Calculated properties

At the PBEsol level, Al8PAs3Sb4 (C2, No. 5) shows a wavenumber of the lowest-lying optical phonon at the Brillouin zone centre (negative if imaginary) of 55.75 cm-1. At the rVV10 level, C6H6BrN (P21/m) (at 6 GPa) shows a wavenumber of the lowest-lying optical phonon at the Brillouin zone centre (negative if imaginary) of 41.92 cm-1. According to PBEsol, AgF2H (R-3m, No. 166) has a wavenumber of the lowest-lying optical phonon at the Brillouin zone centre (negative if imaginary) of 108.0 cm-1, a direction-averaged optical dielectric constant of 2.477 and a directionally averaged long-wavelength refractive index of 1.574. At the PET-OMAD-S+D3(BJ) (machine-learned potential) level, ScSiTe3 (P-31m, No. 162) shows a wavenumber of the lowest-lying optical phonon at the Brillouin zone centre (negative if imaginary) of 61.50 cm-1. At the PET-MAD-S 1.6 (machine-learned potential) level, Zr3Nb2C4 (C2/m, No. 12) shows a wavenumber of the lowest-lying optical phonon at the Brillouin zone centre (negative if imaginary) of 154.9 cm-1. According to PBEsol, indium β-alumina (InAl11O17) (biaxially strained by +2% in the (10-10) plane, cell otherwise fixed) has a wavenumber of the lowest-lying optical phonon at the Brillouin zone centre (negative if imaginary) of 31.75 cm-1, a direction-averaged optical dielectric constant of 3.275 and a directionally averaged long-wavelength refractive index of 1.810. According to HSE06, HfOs4Zn2Ge (P4/mmm, No. 123) has a wavenumber of the lowest-lying optical phonon at the Brillouin zone centre (negative if imaginary) of 72.53 cm-1. According to PBEsol, Sr4HgPb2 (R-3m, No. 166) has a wavenumber of the lowest-lying optical phonon at the Brillouin zone centre (negative if imaginary) of 37.21 cm-1. At the HSE06 level, W2IrPtNi2 (P4mm) shows a wavenumber of the lowest-lying optical phonon at the Brillouin zone centre (negative if imaginary) of 71.73 cm-1. According to PET-OMAD-S (machine-learned potential), HfScCu2Si2 (P21/m) has a wavenumber of the lowest-lying optical phonon at the Brillouin zone centre (negative if imaginary) of 70.75 cm-1. According to PBEsol, ZnSnP14 (Pnma) has a wavenumber of the lowest-lying optical phonon at the Brillouin zone centre (negative if imaginary) of 31.07 cm-1. At the PBEsol level, MgTi3Fe4 (R-3m, No. 166) shows a wavenumber of the lowest-lying optical phonon at the Brillouin zone centre (negative if imaginary) of 169.0 cm-1. According to SevenNet-0 (machine-learned potential), Nb2WMoO8 (Cmmm) (remark: doubtful: it relaxed to a cell whose proportions differ from the given one's by over 8%) has a wavenumber of the lowest-lying optical phonon at the Brillouin zone centre (negative if imaginary) of -177.0 cm-1. According to PBEsol, K2NaP (P63/mmc, No. 194) has a wavenumber of the lowest-lying optical phonon at the Brillouin zone centre (negative if imaginary) of 70.37 cm-1. According to PET-MAD-S 1.6 (machine-learned potential), LaRhTl4Si2 (P4/mmm) (remark: doubtful: it relaxed to a cell whose proportions differ from the given one's by over 8%) has a wavenumber of the lowest-lying optical phonon at the Brillouin zone centre (negative if imaginary) of 36.44 cm-1. According to r²SCAN+D3(BJ), WTaS4 (P-6m2) has a wavenumber of the lowest-lying optical phonon at the Brillouin zone centre (negative if imaginary) of 23.11 cm-1. At the PBEsol level, Sc4W3S (Cmmm, No. 65) shows a wavenumber of the lowest-lying optical phonon at the Brillouin zone centre (negative if imaginary) of -70.31 cm-1. According to PET-OMAD-S (machine-learned potential), Ca4Ag4Bi3Sb (I4mm, No. 107) has a wavenumber of the lowest-lying optical phonon at the Brillouin zone centre (negative if imaginary) of 22.66 cm-1. According to PET-MAD-S 1.6 (machine-learned potential), WRu2Al8 (C2/m, No. 12) has a wavenumber of the lowest-lying optical phonon at the Brillouin zone centre (negative if imaginary) of 93.29 cm-1. According to PET-OMat-S (machine-learned potential), C4H14Br2CoN2O6 (P21/c, No. 14) has a wavenumber of the lowest-lying optical phonon at the Brillouin zone centre (negative if imaginary) of 37.23 cm-1. At the PBEsol level, Cu2In3Sn (Cmmm, No. 65) shows a wavenumber of the lowest-lying optical phonon at the Brillouin zone centre (negative if imaginary) of -40.51 cm-1. According to MACE-MPA-0 (machine-learned potential), KNa2YCl6 (R3) has a wavenumber of the lowest-lying optical phonon at the Brillouin zone centre (negative if imaginary) of 62.72 cm-1. At the r2SCAN level, Au2Al2SeS3 (C2, No. 5) shows a wavenumber of the lowest-lying optical phonon at the Brillouin zone centre (negative if imaginary) of 38.09 cm-1. At the SevenNet-l3i5+D3(BJ) (machine-learned potential) level, Ag5PO4F2 (Amm2) shows a wavenumber of the lowest-lying optical phonon at the Brillouin zone centre (negative if imaginary) of 26.15 cm-1. At the rVV10 level, TaI3Br (C2/m, No. 12) shows a wavenumber of the lowest-lying optical phonon at the Brillouin zone centre (negative if imaginary) of 38.19 cm-1. At the PET-OMat-S (machine-learned potential) level, CrFe2AuN (P4/mmm) shows a wavenumber of the lowest-lying optical phonon at the Brillouin zone centre (negative if imaginary) of 126.0 cm-1. At the N12 level, ZnInPSe (R3m, No. 160) shows a wavenumber of the lowest-lying optical phonon at the Brillouin zone centre (negative if imaginary) of 61.04 cm-1. At the PET-OMAD-S+D3(BJ) (machine-learned potential) level, BaSrCa4P2As2 (I4mm, No. 107) shows a wavenumber of the lowest-lying optical phonon at the Brillouin zone centre (negative if imaginary) of -30.63 cm-1. According to PET-MAD-S 1.6 (machine-learned potential), ZrPo (P63/mmc, No. 194) has a wavenumber of the lowest-lying optical phonon at the Brillouin zone centre (negative if imaginary) of 76.44 cm-1. At the PET-MAD-S 1.6+D3(BJ) (machine-learned potential) level, arsenic trichloride (R-3, No. 148) (at 8 gigapascals) shows a wavenumber of the lowest-lying optical phonon at the Brillouin zone centre (negative if imaginary) of 89.49 cm-1. According to PET-MAD-S 1.6+D3(BJ) (machine-learned potential), LiCdCl3 (C2/m, No. 12) has a wavenumber of the lowest-lying optical phonon at the Brillouin zone centre (negative if imaginary) of 27.59 cm-1. According to PBEsol, MgCoAu2B (P4/mmm, No. 123) has a wavenumber of the lowest-lying optical phonon at the Brillouin zone centre (negative if imaginary) of -55.71 cm-1.